| Crystal | Symmetry | System | Theory | Remark | Result |
|---|---|---|---|---|---|
| Ni2YSi2 | I4/mmm, tetragonal | +2.25% biaxial strain in the (001) plane | r2SCAN | - | density of states within about 0.2 eV of the Fermi level 0.529 states/eV per atom |
| WTaN2 | P3m1, trigonal | +4.5% biaxial strain in the (0001) plane, other dimensions held | LDA | - | density of states within about 0.2 eV of the Fermi level 0.721 states/eV per atom; mean Fermi velocity 2.869 10⁵ m/s |
| Cu2Ni2Co | R3m, rhombohedral | - | PBEsol | - | density of states within about 0.2 eV of the Fermi level 0.963 states/eV per atom; spin polarisation near the Fermi level -52.52 %; largest spin moment on one atom 1.586 μB |
| SrCuZnGe2 | I-4m2 | +0.75% biaxial strain in the (001) plane | PBE | - | density of states within about 0.2 eV of the Fermi level 0.253 states/eV per atom; energy relative to the unstrained cell 0.885 meV/atom; mean in-plane stress, positive in tension 0.869 GPa |
| Pt4Ge3Si3 | P-6m2 | - | r2SCAN | - | density of states within about 0.2 eV of the Fermi level 0.319 states/eV per atom |
| PbNi6Sb | P4/mmm, tetragonal | - | vdW-DF2 | - | density of states within about 0.2 eV of the Fermi level 0.569 states/eV per atom |
| WNb | Pm-3m, cubic | - | rSCAN | - | density of states within about 0.2 eV of the Fermi level 0.586 states/eV per atom; mean Fermi velocity 8.156 10⁵ m/s |
| Zn2La | Imma, orthorhombic | +1.6% biaxial strain in the (001) plane, other dimensions held | AM05 | - | density of states within about 0.2 eV of the Fermi level 0.845 states/eV per atom |
| Sr2HfMnO6 | P4/mmm | - | PBEsol | not the ground state; doubtful | density of states within about 0.2 eV of the Fermi level 0.211 states/eV per atom; spin polarisation near the Fermi level 76.68 % |
| TaZnN2 | P-6m2, hexagonal | on the lattice of MnTaN2 | PBE | - | density of states within about 0.2 eV of the Fermi level 0.412 states/eV per atom; mean Fermi velocity 3.727 10⁵ m/s |
| Ti2CSe2 | I4/mmm, tetragonal | - | r2SCAN | - | density of states within about 0.2 eV of the Fermi level 0.382 states/eV per atom |
| ordered Ta0.5Nb0.5Ru | Pmmm, orthorhombic | - | PBEsol | - | density of states within about 0.2 eV of the Fermi level 1.073 states/eV per atom; mean Fermi velocity 4.148 10⁵ m/s |
| W2HfSi6 | C2/m | - | PBE | - | density of states within about 0.2 eV of the Fermi level 0.219 states/eV per atom |
| Al2B2N3As | P3m1 | - | r2SCAN+D3(BJ) | - | density of states within about 0.2 eV of the Fermi level 0.070 states/eV per atom |
| Au3Sn | P-6m2 | - | r2SCAN | - | density of states within about 0.2 eV of the Fermi level 0.296 states/eV per atom; mean Fermi velocity 12.09 10⁵ m/s |
| Sr2N | R-3m | +2.4% uniaxial strain along [0001] | r2SCAN | - | density of states within about 0.2 eV of the Fermi level 0.275 states/eV per atom; mean Fermi velocity 5.386 10⁵ m/s; energy relative to the unstrained cell 2.291 meV/atom; uniaxial stress, positive in tension 1.018 GPa |
| KScCo2O6 | P4/mmm | on the lattice of KYCo2O6 | PBEsol | - | density of states within about 0.2 eV of the Fermi level 0.537 states/eV per atom; spin polarisation near the Fermi level -41.70 %; largest spin moment on one atom 1.179 μB |
| Cd2AgAu | Fm-3m, cubic | on the lattice of AuAgZn2 | PBEsol+D3(BJ) | - | density of states within about 0.2 eV of the Fermi level 0.222 states/eV per atom; mean Fermi velocity 15.46 10⁵ m/s |
| NbMoO5 | Amm2 | -2.25% biaxial strain in the (001) plane | PBE | - | density of states within about 0.2 eV of the Fermi level 0.290 states/eV per atom; spin polarisation near the Fermi level -6.33 % |
| AlGaNAs | P3m1, trigonal | on the lattice of GaAlNP | PBE | - | density of states within about 0.2 eV of the Fermi level 0.132 states/eV per atom |
| NiCoSi2 | P21, monoclinic | +3% uniaxial strain along [001] | PBEsol | - | density of states within about 0.2 eV of the Fermi level 0.407 states/eV per atom |
| Pt3Ru5 | P-6m2, hexagonal | - | PBEsol+SOC | - | density of states within about 0.2 eV of the Fermi level 1.108 states/eV per atom |
| ZrN | P63/mmc, hexagonal | -0.75% uniaxial strain along [11-20] | PBEsol | - | density of states within about 0.2 eV of the Fermi level 0.260 states/eV per atom |
| WPN3 | Amm2, orthorhombic | +2% biaxial strain in the (010) plane | PBEsol | - | density of states within about 0.2 eV of the Fermi level 0.129 states/eV per atom; energy relative to the unstrained cell 14.34 meV/atom; mean in-plane stress, positive in tension 8.643 GPa |
| TaN | P63/mmc, hexagonal | - | r2SCAN+rVV10 | - | density of states within about 0.2 eV of the Fermi level 0.237 states/eV per atom |
| ZrHfSe3Te | P3m1, trigonal | -0.5% biaxial strain in the (0001) plane | rev-vdW-DF2 | - | density of states within about 0.2 eV of the Fermi level 0.208 states/eV per atom |
| CoFe | R-3m | - | PBEsol | doubtful | density of states within about 0.2 eV of the Fermi level 1.148 states/eV per atom; spin polarisation near the Fermi level -47.66 % |
| ordered TiSe0.5S0.5 | Pmm2, orthorhombic | +1.2% biaxial strain in the (010) plane | r2SCAN | doubtful | density of states within about 0.2 eV of the Fermi level 0.165 states/eV per atom |
| ordered Hf0.5Ti0.5N | P-6m2, hexagonal | on the lattice of HfZrN2 | optB88-vdW | - | density of states within about 0.2 eV of the Fermi level 0.328 states/eV per atom |
| In4Ag3 | I4/mmm, tetragonal | - | PBEsol | - | density of states within about 0.2 eV of the Fermi level 0.330 states/eV per atom |
| Sn2ZnSe3 | P-3m1 | - | optB86b-vdW | doubtful | density of states within about 0.2 eV of the Fermi level 0.064 states/eV per atom |
| CoNiCuAl | P4mm | on the lattice of IrNiCuAl | PBEsol | - | density of states within about 0.2 eV of the Fermi level 0.963 states/eV per atom; spin polarisation near the Fermi level -56.97 %; largest spin moment on one atom 1.588 μB |